Crystal	Symmetry	Case	Functional	Remark	Result
Sr2CaMoO6	P21/c	-	r2SCAN meta-GGA	-	percent change of axes for 1 percent of volume (a) 0.30; percent change of axes for 1 percent of volume (b) 0.36; percent change of axes for 1 percent of volume (c) 0.31
orthorhombic LiSrAs	Pnma, orthorhombic	T = 300 K	r2SCAN meta-GGA	-	median free path (heat carriers) 16 nm; median speed (heat carriers) 2.3 km/s; median lifetime (heat carriers) 6.9 ps
monoclinic GaAl<sub>2</sub>N<sub>3</sub>	Cm, monoclinic	conduction-band electrons	HSE06 + SOC	-	highest power factor over relaxation time (300 K) 2.2 ×10¹⁰ W/(m K² s); highest power factor over relaxation time (600 K) 6.0 ×10¹⁰ W/(m K² s); highest power factor over relaxation time (900 K) 11 ×10¹⁰ W/(m K² s)
lautite (CuAsS)	-	-	r2SCAN meta-GGA	-	highest mode slope 5.7 cm-1/GPa; highest mode Gruneisen parameter 1.17; least Gruneisen parameter of modes from 50 cm-1 -1.3; bulk modulus 76 GPa
rhombohedral LaFe<sub>3</sub>(BO<sub>3</sub>)<sub>4</sub>	R32, rhombohedral	-	r2SCAN+U and HSE06	signs depend on the cell's orientation	piezoelectric strain coefficient (d11) 13.6 pC/N; piezoelectric strain coefficient (d14) -21.4 pC/N
P2Te2O9	Cc	-	r2SCAN meta-GGA	-	highest polar longitudinal frequency 1138 cm-1
Ag2CuMnO4	P2/m	at 600 K	r2SCAN+U	-	median speed (heat carriers along the best direction) 2.4 km/s; median lifetime (heat carriers along the best direction) 1.9 ps
tetragonal TbCoSi<sub>3</sub>	I4mm, tetragonal	-	r2SCAN meta-GGA	-	resistivity rise at 300 K 0.40 % per K; resistivity at 77 K 2.3 μΩ cm; resistivity of 8nm wire along best of three axes at 300 K 37 μΩ cm; current weighted mean free path at 300 K 9.1 nm; Drude lifetime at 300 K 13 fs; electronic thermal conductivity by Wiedemann Franz at 300 K 33 W/(m K)